DFT results

formula  case  functional  remark  result
an N vacancy near the interface of Si3N4 on the polar faces of Al0.25Ga0.75N  5.3 Å into the amorphous Si3N4 from interface 2, the N face, (000-1), of Al0.25Ga0.75N against Si3N4, total charge +2, reaction: H in the N vacancy → the vacancy + H on a nearby anion  HSE06 + transition-state theory with a kT/h prefactor  one path at one site in one model; a route with other bond changes is lower; not checked against measurements  log10 of the ZPE-corrected forward rate constant in s⁻¹ at 125 °C -8.5; log10 of the ZPE-corrected forward rate constant in s⁻¹ at 400 °C 0.5
vacant O site near the boundary between a nitrided SiO2 film and the polar faces of the 4H polytype of SiC  0.4 Å into the amorphous SiO2 from interface 1, the Si face, (0001), of 4H-SiC against nitrided SiO2, total charge 0, reaction: Si-Si + HCl → Si-Cl + H-Si  r2SCAN + transition-state theory with a kT/h prefactor  one path at one site in one model; may include a change elsewhere in the stack; not checked against measurements  log10 of the ZPE-corrected forward rate constant in s⁻¹ at 125 °C 4.9; log10 of the ZPE-corrected forward rate constant in s⁻¹ at 400 °C 8.4; log10 kr (s⁻¹, ZPE-corrected, T = 125 °C) -8.2; log10 kr (s⁻¹, ZPE-corrected, T = 400 °C) 0.7
interfacial Ge dangling bond (O₂Ge back-bonds) at the Ge(001)/GeO2 interface, structural model 2  1.1 Å into the amorphous GeO2 from interface 1, total charge 0, reaction: Ge-H + H′2 → Ge-H′ + HH′  RPBE + transition-state theory with a kT/h prefactor  one path at one site in one model; not checked against measurements  log10 of the ZPE-corrected forward rate constant in s⁻¹ at 125 °C -20.9; log10 of the ZPE-corrected forward rate constant in s⁻¹ at 400 °C -6.9; log10 kr (s⁻¹, ZPE-corrected, T = 125 °C) -13.0; log10 kr (s⁻¹, ZPE-corrected, T = 400 °C) -2.2
(Ga2Al)≡N• dangling bond near the SiO2/polar Al0.25Ga0.75N interfaces  0.8 Å into the Al0.25Ga0.75N from interface 2, the N face, (000-1), of Al0.25Ga0.75N against SiO2, total charge 0, reaction: N-H → bare N + H on a nearby anion  HISS + transition-state theory with a kT/h prefactor  one path at one site in one model; not checked against measurements  log10 of the ZPE-corrected forward rate constant in s⁻¹ at 125 °C -5.1; log10 of the ZPE-corrected forward rate constant in s⁻¹ at 400 °C 2.5; log10 kr (s⁻¹, ZPE-corrected, T = 125 °C) 11.0; log10 kr (s⁻¹, ZPE-corrected, T = 400 °C) 12.0
O dangling bond (backed by one Al and one H) near the interface of amorphous Al2O3 on monolayer WSe2  0.9 Å into the amorphous Al2O3 from interface 2, total charge 0, reaction: O-H → bare O + H on a nearby anion  HSE06+D3(BJ) + transition-state theory with a kT/h prefactor  one path at one site in one model; not checked against measurements  log10 of the ZPE-corrected forward rate constant in s⁻¹ at 125 °C 2.3; log10 of the ZPE-corrected forward rate constant in s⁻¹ at 400 °C 6.9
SiO2 on Si(001) (model 2)  Si dangling bond (backed by three Si, a model of the Pb1 centre) near the interface, 1.1 Å into the Si from interface 2, total charge 0, reaction: Si• + H2O → Si-OH + H  LC-ωPBE + transition-state theory with a kT/h prefactor  one path at one site in one model; the released atom ends up bonded, not free; not checked against measurements  log10 of the ZPE-corrected forward rate constant in s⁻¹ at 125 °C 0.8; log10 of the ZPE-corrected forward rate constant in s⁻¹ at 400 °C 6.0; log10 kr (s⁻¹, ZPE-corrected, T = 125 °C) 1.9; log10 kr (s⁻¹, ZPE-corrected, T = 400 °C) 6.6
normal Hf-O bond near the amorphous HfO2/amorphous SiO2 interface (model 2)  0.9 Å into the amorphous HfO2 from interface 1, total charge 0, reaction: among the atoms of Hf-O + H2, a step that breaks Hf-O and H-H and forms Hf-O, Hf-H, Hf-O and O-H  r2SCAN+rVV10 + transition-state theory with a kT/h prefactor  one path at one site in one model; a more direct path may be much lower; may include a change elsewhere in the stack; not checked against measurements  log10 of the ZPE-corrected forward rate constant in s⁻¹ at 125 °C 5.3; log10 of the ZPE-corrected forward rate constant in s⁻¹ at 400 °C 8.6
gallium dangling bond back-bonded to three arsenic atoms near the interface of HfO2 with the (110) surface of GaAs  1.0 Å into the GaAs from interface 1, the upper (110) face of GaAs against HfO2, total charge +1, reaction: Ga-H + H on an anion → bare Ga + H2  HSE06 + transition-state theory with a kT/h prefactor  one path at one site in one model; the reactants have a lower arrangement; not checked against measurements  log10 of the ZPE-corrected forward rate constant in s⁻¹ at 125 °C 7.8; log10 of the ZPE-corrected forward rate constant in s⁻¹ at 400 °C 10.1